1. Ag1 Cl6 Sb1 (space group C2/m): r²SCAN+rVV10 ΔE<sub>f</sub> -0.9 eV per atom
2. As2 Ru3 Ti2 (space group R3m), S<sub>As</sub> center, on the 3a site, fractional coordinates 0, 0, 0.74: DD-RSH-CAM trap level E<sub>t</sub> − E<sub>v</sub> (0/1+) 0.57 eV, donor ionization energy (0/1+) 0.00 eV
3. B1 Na2 O3 Rb1 (space group Pmmn), H<sub>i</sub> center, growth conditions most conducive to defect formation: r²SCAN with HSE06 band edges formation energy at the VBM for charge state +1 -0.63 eV, formation energy at the VBM for charge state 0 2.27 eV, formation energy at the VBM for charge state -1 5.70 eV
4. Cr<sub>0.75</sub>Mn<sub>0.25</sub>Au<sub>4</sub> (space group I4/m), randomly mixed alloy: r2SCAN alloy mixing energy E<sub>mix</sub> 4.5 meV atom⁻¹, ΔH<sub>mix</sub>/[x(1 − x)] 0.120 eV per shared site, D<sub>calc</sub> 16.35 g/cm3, volume in excess of the Vegard's law prediction 0.1 %
5. h-BN (space group P63/mmc), Si on B's site: HSE06 (remark: The perfect crystal gains by a distortion that a defect or a carrier set off in another calculation, so it is probably unstable at 0 K, and these numbers are for the undistorted form) trap level E<sub>t</sub> − E<sub>v</sub> (0/1+) 2.51 eV, donor ionization energy (0/1+) 2.36 eV, acceptor ionization energy (1-/0) 3.12 eV, trap depth E<sub>c</sub> − E<sub>t</sub> (1-/0) 1.75 eV; vs lab value: BN (h-BN, P63/mmc): defect level below the conduction band = 1.2 eV (film, for Si, donor, approximate, measured above 700 K, temperature-dependent resistivity); BN (hexagonal, P63/mmc): defect level below the conduction band = 1.2 eV (film, for Si, donor, measured above 700 K, temperature-dependent resistivity)
6. Au1 Y1(1 1 0) slab (space group Cmcm), Y-terminated, with Au beneath: r2SCAN work function φ 2.6 eV
7. Heusler Cu2HfAl (space group Fm-3m), (100) surface, ending in HfAl over 2 Cu and, on the other side, ending in 2 Cu over HfAl: r2SCAN average surface formation energy 2.10 J/m^2, isotropic part of the mean tensile surface stress 3.3 N/m
8. ordered BeSnAs<sub>1.5</sub>P<sub>0.5</sub>(1 0 0) slab (space group C2), terminated by a half-occupied layer of As, with BeSn beneath, from the bulk band edges: r2SCAN ionization energy 5.2 eV
9. Nb1 O3 Rb1 (space group P4mm), H<sub>i</sub> center: r²SCAN with HSE06 band edges donor ionization energy (0/1+) 0.01 eV
10. La1 P3 Si1(1 0 2) slab (space group P2<sub>1</sub>/c), La-terminated, with P beneath, from the bulk band edges: r2SCAN ionization energy 4.5 eV
11. Ca1 Ga2 O4 (space group Pna2<sub>1</sub>), V<sub>Ca</sub><sup>×</sup> center, Wyckoff position 4a at (0.18, 0.49, 0.05), Ca-rich limit: r2SCAN ΔM<sub>tot</sub> 0.0 μB
12. InGaZnO4 (space group P2/m), N on O's site next to a vacancy of Zn, an ordered alloy: PBE0 (remark: the host may rearrange around N_O–v_Zn(+5); N_O–v_Zn(+5) may not be converged; N_O–v_Zn(+3) can rearrange into a lower defect; the host may rearrange around N_O–v_Zn(+3); N_O–v_Zn can rearrange into a lower defect) trap level E<sub>t</sub> − E<sub>v</sub> (3+/5+) 0.85 eV